DFT results

Hf0.5Zr0.5O2 (polar orthorhombic Pca2₁) doped with Ba on 3.12% of the cation sublattice and charge-balanced by vacancies on 1.56% of O sites, film constrained in plane to the (001) net of the polar phase, biaxially strained by -2%, own lowest-energy orientation, alloy modeled by one Zr16Hf15BaO63 SQS
functional: r2SCAN+rVV10
mean Bader charge of Ba: 1.53 e
mean Bader charge of Hf: 2.72 e
mean Bader charge of Zr: 2.68 e
mean Bader charge of O: -1.35 e

tetragonal (P42/nmc) Hf0.75Zr0.25O2 with Ba on 6.25% of the cation sites and compensating vacancies on 3.12% of the O sites, stress-free, one quasi-random Hf23Zr7Ba2O62 cell
functional: r2SCAN+rVV10
remark: the tetragonal cell is distorted, and is tetragonal only on average
mean Bader charge of Ba: 1.54 e
mean Bader charge of Hf: 2.73 e
mean Bader charge of Zr: 2.68 e
mean Bader charge of O: -1.36 e

Ba-doped Pbcn HfO2 (6.25 cat.% Ba) with compensating O vacancies on 3.12% of O sites, film constrained in plane to the (111) net of the polar phase, biaxially strained by +2%, own lowest-energy orientation, alloy modeled by one Hf30Ba2O62 SQS
functional: r2SCAN+rVV10
mean Bader charge of Ba: 1.56 e
mean Bader charge of Hf: 2.72 e
mean Bader charge of O: -1.36 e